Simulation summary

O vacancy with added N near the amorphous SiO2/amorphous InGaZnO4 interface (model 2), 1.3 angstroms inside the InGaZnO4 (amorphous) from interface 2; HSE06 (remark: one site in one model; a lower structure may be missing; includes a wider rearrangement of the stack; not checked against measurements); binding energy Eb referenced to an isolated N atom, positive for a bound state, with the defect charge unchanged at +2 2.61 eV; detachment energy of nitrogen as a free atom when the Fermi level lies at midgap of amorphous InGaZnO4 2.88 eV; binding energy of N relative to a free N atom (positive if bound), Fermi level at the CBM of amorphous InGaZnO4 4.13 eV
Ge-O bond breaking by F⁻(aq) in GeO2 modeled as a Ge(OH)3-OGeH3 cluster, associative pathway, 3 additional explicit waters, etchant concentration 1 mol/L; PBE0-D3(BJ)/SMD//B3LYP-D4 (remark: this method missed its lab check); reactant-complex free energy at 25 °C, referenced to the free reactants 16.3 kJ/mol; Gibbs free energy of the first transition state (Ge-F bond formation) relative to the separated reactants at 25 °C 36.6 kJ/mol; ΔG for forming the first intermediate, an adduct, from the separate reactants at 25 °C 19.5 kJ/mol; G(TS2, 2 H transfers) − G(separated reactants) at 25 °C 69.9 kJ/mol; ΔG of the second intermediate vs. separated reactants (adduct, 25 °C) 70.5 kJ/mol; free energy of the third transition state (Ge-O bond breaking) with respect to the isolated reactants at 25 °C 71.5 kJ/mol
beta-silicon nitride, carbon in an interstitial position, charge 0, spin 1, about Cs symmetry, nucleus: N with 3 Si at 1.71 to 1.73 Å, 3.92 Å from the atom with the most spin; HSE06; net p-electron spin within the atom's projector augmented-wave sphere 0.009 electrons
gas-phase reaction Hf(CH3O)(MeCp)2(CH3) + cyclo[NHSiH2NHSiH2] → Hf(NHSiH2NHSiH2OCH3)(MeCp)2(CH3), second reactant: a molecular model of a silazane ring of two Si; surface modeled: silicon nitride; PW6B95-D3(BJ)//ωB97X-D3(BJ) (remark: not checked against measurements; a structure keeps a stray imaginary mode); ΔH of reaction at 298 K -98.4 kJ/mol
H2O on amorphous Al2O3 bearing 7.2 nm⁻² F, molecular adsorbate, areal density 0.90 nm⁻²; HSE06-D3//r2SCAN+rVV10 (remark: not checked against measurements; one small patch, and a learned potential made the glass; the surface is metastable, as it has a lower form; a bond of the surface opens); Ead (negative values indicate attraction to the surface) -1.32 eV
cubic cobalt disilicide (CoSi2) (Fm-3m, No. 225), C1 (fluorite) structure, fully relaxed tensile deformation in the [110] direction; r²SCAN (remark: past the first instability in r2SCAN); true tensile stress at 15% strain 30.1 GPa; true tensile stress at 16.2% strain 31.1 GPa; true tensile stress at 16.9% strain 30.8 GPa; true tensile stress at 17.2% strain 30.6 GPa; true tensile stress at 17.5% strain 25.1 GPa
initially bare Si0.5Ge0.5(100), with buckled dimers (p(2×2)), after adsorbing 4.9 HF per nm², reaction HF(g) → HF(surface, split or whole), simulation cell with a 1.23 nm² cross-section parallel to the surface; HSE06//r2SCAN+rVV10 (remark: r2SCAN+rVV10 missed its lab check on metals; a rebuilt layer, which a real surface needn't reach; one random arrangement of the alloy); integral reaction energy at this coverage, averaged from zero coverage -2.18 eV; mean differential reaction energy over the coverage step from 3.3 per nm² to this coverage -1.46 eV
β-gallia (C2/m, No. 12), magnesium on the gallium site, charge 0, spin 1/2, on the Ga site with 6 O at a mean 2.00 Å, about C1 symmetry, nucleus: O with 3 Ga at 1.84 to 1.96 Å, 3.05 Å from the atom with the most spin; DD-PBE0 on HSE06 geometries; a_iso(¹⁷O) -3.79 MHz; axial component of the ¹⁷O hyperfine tensor, (A∥ − A_iso)/2 -3.64 MHz; nuclear quadrupole coupling constant of ¹⁷O 4.74 MHz; site spin magnetisation (Voronoi-cell integration) 0.018 electrons
Si27C18O45H54 supercell representing low-k OSG (SiCOH) with 2 terminal methyls per 3 Si, reaction Si-CH3 + HF → Si-F + CH4 of one molecule with one Si-CH3 bond, single site chosen for a low-energy product: bond length 1.84 Å, Si under attack with 3 O and 1 C neighbors, departing C with 3 H and 1 Si neighbors and angles to the bond of 107°, 112° and 113°; PBE0-D3(BJ) on r2SCAN+rVV10 geometries (remark: barely checked against measurements; the glass is a bond-switching model; probably about 0.2 eV too low, to judge by coupled cluster on molecules); ETS (vs. free gas + empty glass) 1.57 eV; ΔE‡ relative to the molecule's lowest minimum beside the bond 1.75 eV
p(2×1)-O/Mo(110) (0.5 ML, threefold hollow), intact adsorbed acetic acid, surface coverage 0.89 nm⁻²; r2SCAN on r2SCAN+rVV10 geometries; work function of the adsorbate-covered surface 4.19 eV
an N vacancy near the interface of Al2O3 on Al0.25Ga0.75N(0001), 4.0 Å into the Al0.25Ga0.75N from interface 1, the Ga face, (0001), of Al0.25Ga0.75N against Al2O3, at a site bonded to 2 Al + 2 Ga; HSE06 (remark: one site in one model; a metastable level; this method missed its lab check); E(+2/+1) − EV, with EV of amorphous Al2O3 0.81 eV; (+2/+1) charge transition level below the CBM of amorphous Al2O3 4.63 eV
amorphous indium gallium zinc oxide (In:Ga:Zn = 2:1:1 in atomic ratio) with interstitial hydrogen, 171-atom cell, configuration 4, Fermi energy at the conduction band edge, ½H2 reference; r²SCAN (remark: a learned potential made the glass; not checked against measurements; includes a lasting rearrangement of the glass); E_form at the most stable site (OH beside 2 trapped e⁻, q = -1) 0.38 eV
Sn-doped rutile TiO2 (5 Sn replacing Ti in 8 formula units), single SQS, zero stress, space group Imm2, ideal rutile axes with a ≤ b; PBEsol (remark: not checked against measurements); a 4.714 angstrom; lattice constant b 4.714 angstrom; lattice parameter c 3.113 angstrom; formula-unit volume 34.59 Å3; maximum lattice angle deviation from 90° 0.3 °
Mg-for-In substitution with H introduced near the bixbyite In2O3(001)/amorphous Al2O3 heterointerface, 3.8 Å away from interface 1, within the bixbyite In2O3; HSE06 (remark: one site in one model; not checked against measurements); binding energy (positive if bound) relative to interstitial H 7.3 Å into the bixbyite In2O3 (Fermi level at mid-gap of bixbyite In2O3) 0.61 eV; binding energy (positive if bound) relative to interstitial H 7.3 Å into the bixbyite In2O3 (Fermi level at the CBM of bixbyite In2O3) 0.61 eV
reaction 1/2 [IrCl3]2(g) + 1/2 SiH3N(CH3)2(g) → Ir(s) + 1/2 SiHCl3(g) + 1/2 CH3NCH2(g) + 3/2 HCl(g); optB88-vdW//rev-vdW-DF2 (remark: this method missed its lab check, putting depositions too far uphill); reaction energy from total electronic energies -2.20 eV; Gibbs free energy of reaction at 200 °C and 1 bar partial pressure of each gas -3.24 eV; Gibbs free energy of reaction at 300 °C and 1 bar partial pressure of each gas -3.43 eV; Gibbs free energy of reaction at 400 °C and 1 bar partial pressure of each gas -3.63 eV
clean Ru(0001) surface, O atom (in C4H11OSi; bonded to C and Si) of reacted SiMe3(OEt) (split into C4H11OSi (on Ru) and CH3 (on Ru)), surface coverage 0.99 nm⁻²; r2SCAN ΔSCF on r2SCAN+rVV10 geometries (remark: its lab check passed, but had no case like this; other products may be lower); O 1s core-electron binding energy (CEBE) from EF on a scale anchored to one measured line 531.30 eV
amorphous InZnO_x (In/Zn = 1/2), Zn atom (bonded to 4 O at 1.92 to 2.09 Å), melt-quench model no. 2, without defects; r²SCAN (remark: such values missed their lab check; a learned potential made the glass); ⁶⁷Zn NQCC (C_Q) 21.0 MHz; EFG tensor asymmetry 0.15
the aqueous conversion of [Bi(C3H4N2)(H2O)7]³⁺ (dodecahedral, singlet, ligand bound by 1 ring N, protonated at ring N) to [Bi(C3H4N2)(H2O)6]³⁺ (pentagonal bipyramidal, singlet, ligand bound by 1 ring N, protonated at ring N), balanced by liquid water; ligand, in any protonation state: imidazole; LC-ωPBE-D3(BJ)/SMD//B3LYP-D4 with no outer waters (remark: not checked against measurements); standard Gibbs free energy change at 25 °C 2.5 kJ/mol
HfO2 (polar orthorhombic, No. 29) doped with La and Ta on 12.5% and 12.5% of the cation sites respectively, cell relaxed to zero stress, single Hf24La4Ta4O64 SQS, all units switched together through Pbcm, oxygen penetrating the cation planes; r2SCAN+rVV10 (remark: the polar phase is strongly distorted); average anion displacement relative to the cations 0.834 angstrom; effective charge per anion over the polarisation reversal path -2.02 e
SiH3N(C(CH3)(NCH3))(CH3) adsorbed on Ni/Si-terminated NiSi(010) (axes b < a < c); optB88-vdW//rev-vdW-DF2 (remark: the same calculation in rev-vdW-DF2 missed its lab check on binding energies); ΔG_ads (harmonic approximation, 200 °C, 10 Pa) -0.38 eV; ΔG_ads (harmonic approximation, 300 °C, 10 Pa) -0.04 eV; ΔG_ads (harmonic approximation, 400 °C, 10 Pa) 0.29 eV
tetragonal CaAl4 (I4/mmm, No. 139), (110) surface orientation, in-plane transport direction orthogonal to [1-10], no grain boundaries, purely diffuse surface scattering; r2SCAN + a Boltzmann size-effect model (remark: not checked against measurements; its bulk resistivity comes from a calculation that missed its lab check); film resistivity ρ at t = 5 nm, T = 295 K 95.4 μΩ-cm; film resistivity ρ at t = 10 nm, T = 295 K 72.3 μΩ-cm; film resistivity ρ at t = 20 nm, T = 295 K 60.0 μΩ-cm
gaseous bis(tert-butylimido)bis(dimethylamido)molybdenum (Mo(NtBu)2(NMe2)2), N atom (bonded to C and Mo; one of 2 alike), molecule in isolation; PBEsol ΔSCF on r2SCAN+rVV10 geometries (remark: its lab check passed, but lacked some of these elements); N 1s CEBE (vs. vacuum, calibrated to one measured line) 402.28 eV; N 1s core-level shift with respect to N bound to 3 H atoms in gaseous NH3 -3.24 eV
otherwise H-passivated (110) surface of Si, band of the antisymmetric deformation of SiH3 bonded to Si (2 modes per cell) at the reacting site after the step SiH4(g) → SiH3* + H* (at two bonded surface atoms (bare Si and bare Si)), cell covering 1.3 square nanometres; PBEsol (remark: the product may have lower forms); harmonic vibrational frequency (intensity-weighted average) 882 cm-1
1 ML pseudomorphic W/Ta(110); PBEsol (remark: the added element's arrangement is assumed); WF 4.79 eV
wurtzite gallium(III) nitride (P6_3mc, No. 186), rhenium on the gallium site, ground-state configuration in each charge state; HSE06 (remark: not checked against measurements); (+2/+1) charge transition level above the VBM at -1.5% hydrostatic volume change 1.987 eV; (+2/+1) charge transition level above the VBM at +1.5% hydrostatic volume change 2.036 eV; (+2/+1) charge transition level above the VBM at -2% biaxial strain in the (001) plane 1.927 eV; (+2/+1) charge transition level above the VBM at +2% biaxial strain in the (001) plane 1.966 eV; ε(+2/+1) − E_VBM for the lowest-energy orientation under [100] uniaxial stress at -1% strain 1.953 eV; ε(+2/+1) − E_VBM for the lowest-energy orientation under [100] uniaxial stress at +1% strain 1.982 eV
orthorhombic zirconium disilicide (ZrSi2) (Cmcm, No. 63), hydrogen in an interstitial position, minimum-energy configuration, H uptake from H2 gas; PBEsol on rescaled r2SCAN geometries (remark: not checked against measurements); solution energy E_sol excluding zero-point energy 0.86 eV; ΔE_sol (with r2SCAN ZPE correction) 0.92 eV
amorphous phase of In-Ga-Zn-O with 3:1:2 cation stoichiometry, O atom (bonded to 4 In; 2.10 Å from the defect) at an O vacancy (charge +2; the missing O was bonded to 3 In and 1 Zn; nearest metals Zn at 1.9 Å, In at 1.9 Å, In at 2.6 Å, In at 2.9 Å and In at 3.0 Å); HSE06 on r2SCAN geometries (remark: such values missed their lab check; a learned potential made the glass); C_Q(¹⁷O) 3.26 MHz
Sn substituting for one Ta atom at a depth of 4.0 Å in Al-terminated Al3Ta(110), Sn displaced from the lattice site after relaxation; rev-vdW-DF2; z(Sn) − z(top atoms of clean surface) -3.09 angstrom; off-site displacement of Sn 0.88 angstrom; Sn–Al NN distance 2.76 angstrom; Sn–Ta NN distance 3.23 angstrom; Bader charge of the tin atom -1.03 e; max. host atom displacement 0.78 angstrom
clean Cu(111) vs. amorphous TiO2 with 4.1 OH/nm², initial uptake of (cyclopentadienyl)trimethoxohafnium with no inhibitor, precursor supplied at 10 Pa; transition-state theory on r2SCAN+rVV10 (no better than guessing on published processes) (remark: this method missed its lab check on sticking probabilities; first steps on ideal surfaces, not a film's selectivity; one patch of a glass that a learned potential made; the limits are for a further step that takes 1 s or no time; this approach missed its lab check on selectivity; uptake on TiO2 may be too high); minimum log10 ratio of the uptake rate on Cu(111) to that on TiO2 at 150 °C -1.7; minimum log10 ratio of the uptake rate on Cu(111) to that on TiO2 at 250 °C -5.2; minimum log10 ratio of the uptake rate on Cu(111) to that on TiO2 at 350 °C -6.6; upper limit of log10 of the uptake rate on Cu(111) over that on TiO2 at 150 °C -0.2; upper limit of log10 of the uptake rate on Cu(111) over that on TiO2 at 250 °C -1.4; upper limit of log10 of the uptake rate on Cu(111) over that on TiO2 at 350 °C -2.4
hole-induced peroxide defect (self-trapped holes, net charge +2) in underdense amorphous InGaZnO4 (4.75 g/cm³), localized within a few Å of an O site at the valence band maximum, originally coordinated by two Zn (1.85, 1.91 Å) and one In (2.08 Å); r²SCAN (remark: a learned potential made the glass; not checked against measurements, and a related check on crystals missed; a single hole may be bound too weakly; one site in one model; includes a lasting rearrangement of the glass; the holes would rather be in the valence band); effective two-electron correlation energy (U_eff) -0.03 eV
Be + Os system (two neutral atoms in free space), lowest-lying state found, central collision (b = 0), energy in the centre-of-mass frame; scalar-relativistic r2SCAN (remark: not checked against measurements; lacks spin-orbit coupling, which matters here); turning-point distance for a collision energy of 1 eV 1.500 angstrom; turning-point distance for a collision energy of 3 eV 1.417 angstrom; turning-point distance for a collision energy of 10 eV 1.248 angstrom; turning-point distance for a collision energy of 30 eV 1.030 angstrom; turning-point distance for a collision energy of 100 eV 0.788 angstrom
gas-phase reaction Cr(C2Me2)(CO)5 → Cr(C2Me2)(CO)4 + CO, C2Me2: 2-butyne; a collision-limit estimate on r2SCAN-D4//PBE0-D3(BJ) (remark: not checked against measurements); upper limit of log10 k∞ (k∞ in s⁻¹) at 200 °C 9.2; upper limit of log10 k∞ (k∞ in s⁻¹) at 300 °C 10.6; upper limit of log10 k∞ (k∞ in s⁻¹) at 400 °C 11.6